First-principles data

PBE0@PBE run on monoclinic InGa2AlAs4 (Pm, no. 6) finished: calculated smallest direct gap = 1.614 eV
OFR2 run on InAl2PSb2 (Cm) finished: calculated smallest direct gap = 0.732 eV
rVV10 run on C6H3F3 (C2/c), at 3 GPa finished: calculated smallest direct gap = 4.183 eV
MN12-SX run on trigonal bismuth sulphide (P31c, no. 159), (0001)-plane biaxial strain: +0.8% finished: calculated smallest direct gap = 1.883 eV; vs lab value: Bi2S3 (Pnma): smallest direct gap 1.7 eV (electrodeposited film)
GLLB-SC run on tetragonal cadmium diarsenide (I4_122, no. 98), (100)-plane biaxial strain: +1.6% finished: calculated smallest direct gap = 1.055 eV
HLE16 run on orthorhombic Mg2Pb3S3Se2 (Imm2, no. 44), at p = 2 GPa finished: calculated smallest direct gap = 1.632 eV
DFT-r2SCAN run on rhombohedral BiAlO3, under uniaxial strain of +2.4% in the [11-20] direction finished: calculated smallest direct gap = 3.258 eV
DFT-PBEsol run on rhombohedral Tl3SeO3F3 (R3, no. 146), in the unit cell of Tl3TeO3F3 finished: calculated smallest direct gap = 1.736 eV
revTPSS run on CsVN2 (Fd-3m), +0.5% uniaxial strain along [110] finished: calculated smallest direct gap = 0.653 eV
DFT-r2SCAN run on Cd4Mg4Se7Te (Pmm2) finished: calculated smallest direct gap = 1.784 eV
B3LYP run on rhombohedral LaFCl2 (R3m, no. 160), under uniaxial strain of +0.5% in the [1-100] direction finished: calculated smallest direct gap = 6.475 eV
HSEsol run on hexagonal LuAgO2 (P6_3/mmc, no. 194) finished: calculated smallest direct gap = 4.064 eV